ordered Cd0.5Zn0.5S0.5Se0.5 in Pmm2; DFT-PBEsol; formation energy from the elements -0.66 eV/atom